When the band of the Si-H stretch of SiH bonded to Ge and two Si (one mode per cell) at the reacting site after the step PH3(g) → PH2* + H* (at two bonded surface atoms (bare Ge and bare Ge)) on otherwise H-covered Si(110) (1.3 nm² cell) is calculated with DFT-PBEsol (remark: the product may have lower forms), the mean length of the stretching bonds is 1.509 Å.
When the etch step *OH + *OH → *O + H2O(g) (H2O forming from OH and a neighbouring OH; once the site has reacted with 2 HCl) on clean (-111)-oriented slab of monoclinic ZrO2 (1.33 nm² supercell) is calculated with HSE06-D3(BJ)//r2SCAN+rVV10 (remark: not checked against measurements; the initial surface may have a lower form), the activation barrier is 1.65 eV and the reverse barrier (from the adsorbed products) is 0.67 eV.
We ran HSE06 (partly with r2SCAN force constants) + T-matrix and Boltzmann transport on the point defect W_Si in zinc-blende SiC (q = +1, 1 unpaired spin, defect density 1e20 cm⁻³, without phonon-carrier scattering) (remark: the same calculation in r2SCAN missed its lab check on dopants that give free carriers; the defect's scattering is probably a little low; leaves out scattering by the defect's spin or reorientation; from a small supercell, whose images affect the defect strongly; the force constants are rough) and found that its mean phonon-defect scattering rate (2 THz) is 4.7 ns⁻¹, its mean phonon-defect scattering rate (3 THz) is 210 ns⁻¹, its mean phonon-defect scattering rate (4 THz) is 380 ns⁻¹, its mean phonon-defect scattering rate (6 THz) is 160 ns⁻¹, its mean phonon-defect scattering rate (8 THz) is 110 ns⁻¹ and its mean phonon-defect scattering rate (12 THz) is 92 ns⁻¹.
When CH3/Mo(321) with 1.8 acac nm⁻² preadsorbed (1.67 nm² cell, acac: acetylacetonate) is calculated with RPBE//rev-vdW-DF2 (remark: the same calculation in rev-vdW-DF2 missed its lab check on clean surfaces; the layer has a lower arrangement that the search missed), the adsorption energy (negative if bound) is -2.24 eV.
When the V_Al-Ca_Al associate in alpha-Al2O3 in R-3c (charge -3, spin 1/2, about C1 symmetry, nucleus: Al with 6 O at 1.79 to 1.99 Å, 1.79 Å from the atom with the most spin) is calculated with PBEsol on HSE06 geometries (remark: the isotropic part lacks core polarization), the isotropic ²⁷Al hyperfine coupling a is -15.6 MHz and the axial ²⁷Al hyperfine coupling b (A∥ = a + 2b) is 1.21 MHz.
We ran optB86b-vdW on a vertical heterostructure of one HfSe2 monolayer on one polar α-In2Se3-type Al2Se3 monolayer ((1×1)/(1×1) heterostructure, polar layer lattice-matched by strain and polarized away from the HfSe2 on its six-coordinate side) (remark: not checked against measurements) and found that its electrostatic potential step (vacuum above minus below) is -1.816 V.
We ran r2SCAN-D4//ωB97X-D3(BJ) on the gas-phase protolysis Sc(Me-amd)Cp2 + CH3OH → Sc(Me-amd)(CH3O)Cp + CpH (Me-amd: N,N'-dimethylacetamidinate) (remark: the same calculation in ωB97M-V missed its lab check on transition metals' reaction enthalpies) and found that its reaction enthalpy at 298 K is 16.8 kJ/mol.
When BP (F-43m) with C on 3.12% of the B sites (1.3×10²¹ cm⁻³) (periodic array of neutral dopants, at the undoped r2SCAN lattice, no spin-orbit coupling) is calculated with TASK on r2SCAN geometries (remark: not checked against measurements), the Fermi level above the conduction band edge (undoped host with as many electrons in jellium) is 0.318 eV.
We ran HISS on near-interfacial V_O defect with one S atom added, a-Al2O3 on a-InGaZnO4 (d_int = 2.4 Å (in a-InGaZnO4, from interface #1)) (remark: one site in one model; a metastable level in HSE06; the glass itself may hold the carrier; the passivant doesn't stay bonded at the defect; includes a wider rearrangement of the stack; an unsure charge correction; the same calculation in HSE06 missed its lab check) and found that its transition level above valence band of amorphous InGaZnO4 (+6/+5) is 3.28 eV.
When the V_O-Ti_Hf associate in hafnon (HfSiO4) (charge +1, spin 1/2, about Cs symmetry, nucleus: O with 1 Si at 1.62 Å, 1 Hf at 2.09 Å and 1 Ti at 2.16 Å, 2.16 Å from the atom with the most spin, mean of 2 alike) is calculated with hybrid DFT (HSE06), the principal ¹⁷O hyperfine value (smallest in size) is -1.84 MHz, the principal ¹⁷O hyperfine value (middle in size) is 2.50 MHz, the principal ¹⁷O hyperfine value (largest in size) is 3.46 MHz and the core-polarization part of the isotropic ¹⁷O hyperfine coupling is 0.14 MHz.
We ran DFT-PBEsol on magnesium- and antimony-doped TiO2 anatase (2 Mg and 4 Sb in place of titanium in 12 formula units) (stress-free P-1 cell, most stable atomic arrangement found, axes from the ideal anatase unit cell (a ≤ b)) (remark: the same calculation in PBEsol on the r2SCAN+rVV10 structure missed its lab check) and found that its optical permittivity along a is 4.87, its optical permittivity along b is 4.94 and its optical permittivity along c is 4.88.
When a shorted capacitor of wurtzite Al0.67Sc0.33N (0001) between Ti-ended TiN(111) electrodes (8 cation planes thick, ordered alloy with zigzag chains of the rarer cation, rock-salt TiN strained to fit the film, single domain, with 1/3 O added for each outermost cation at its top interface, polarized toward the top interface, planes counted from the interface that the polarization points away from) is calculated with r2SCAN+rVV10 (remark: not checked against measurements; the electrode is strained by up to 5.6%), the density of states at the Fermi level in cation plane 7 is 0.0059 per eV per cation and the density of states at the Fermi level in cation plane 8 is 0.064 per eV per cation.